Calculated properties

| Crystal | Space group | System | Method | Remark | Result |
|---|---|---|---|---|---|
| transition state in the aqueous oxidation of the Ge-Ge bond of Ge(GeH3)2(OH)-GeH3 (a cluster model of germanium) by HO2⁻ | - | 3 further explicit waters, etchant at 1 mol/L, one-step oxidation; at this point: 2 Ge-O bonds form, Ge-Ge breaks, O-O breaks and H transfer | B3LYP-D4/C-PCM | - | length of the Ge–Ge bond to the leaving group 2.643 Å; modulus of the imaginary frequency ωi 483 cm-1; incipient Ge–O bond length 1.920 Å; angle between the forming bond and the leaving-group bond 65 degrees |
| regular arsenic-arsenic bond near the interface of Al2O3 with the arsenic-terminated (001) face of In0.5Ga0.5As | - | 1.2 Å into the In0.5Ga0.5As from interface 1, the upper As-terminated (001) face of In0.5Ga0.5As against Al2O3, at a site bonded to 1 As + 1 Ga + 1 In | HSE06 | one site in one model; one charge is only metastable; this method missed its lab check; includes rebonding | mass-weighted distortion ΔQ (+2/+1) 11.1 amu^½ Å |
| GaN (wurtzite), In content 8.33% of cation sites | - | (0001) film at -1% biaxial strain, one quasi-random Ga44In4N48 cell, single domain | r2SCAN+rVV10 | not checked against measurements | 33 component of the piezoelectric stress tensor e 0.73 C/m²; 31 component of the piezoelectric stress tensor e -0.56 C/m²; 15 component of the piezoelectric stress tensor e -0.38 C/m²; e31,f piezoelectric coefficient of a substrate-clamped film -0.75 C/m² |
| (2×2)-O/Ru(0001) (0.25 ML, hcp hollow) | - | Cl atom (bonded to Mo, and to 2 Ru of the surface) of intact adsorbed MoCl5, coverage 0.99 per nm² | r2SCAN ΔSCF on r2SCAN+rVV10 geometries | its lab check passed, but had no case like this; at best metastable, as a reacted form is lower | Cl 2p3/2 core-electron binding energy (CEBE) from EF on a scale anchored to one measured line 198.64 eV |
| gaseous MeSO3H⁻ | - | doublet, in loosely held pieces, anion of: methanesulfonic acid | ωB97X-D3(BJ) | - | net atomic charge of sulfur in the Hirshfeld scheme 0.21 e; Hirshfeld spin on S 0.00 |
| hexagonal carborundum | P6_3mc | primary Si recoil, 4H polytype, on one of the polytype's inequivalent sites, bonded to 4 C, 192-atom cell at 0 K, kicked about 3° off the line of one of its bonds, away from that neighbour, 69° from pointing at a bonded neighbour, 69° from the c axis, on a line that passes 1.6 Å from the C atom 3.2 Å ahead | r2SCAN molecular dynamics | - | peak displacement of the struck atom (11.9 eV recoil) 1.69 Å; peak displacement of the struck atom (14.3 eV recoil) 1.90 Å; peak displacement of the struck atom (17.2 eV recoil) 2.15 Å; peak displacement of the struck atom (20.6 eV recoil) 2.47 Å; peak displacement of the struck atom (22.6 eV recoil) 2.70 Å; peak displacement of the struck atom (24.8 eV recoil) 3.93 Å |
| unsupported w-GaN(11-20) film (P6_3mc, 10 cation layers) | - | at +2% biaxial strain, bare | r2SCAN+rVV10 | not checked against measurements | surface energy (mean of both faces, relative to the equally strained crystal) 2.06 J/m2; energy relative to the bulk wurtzite (P63mc) phase without strain 408.2 meV per cation; energy of the equally strained crystal that it was cut from relative to the bulk wurtzite (P63mc) phase without strain 24.5 meV per cation; abs(E_vac(top face) − E_vac(bottom face)) 0.00 eV |
| a free-standing (-101) film of 10 cation layers cut from monoclinic (P21/c) ZrO2 | - | bare | r2SCAN on r2SCAN+rVV10 geometries | not checked against measurements | surface energy (mean of both faces) 1.46 J/m2; ΔE_tot w.r.t. the bulk P21/c phase 323.2 meV per cation; abs(E_vac(top face) − E_vac(bottom face)) 0.00 eV |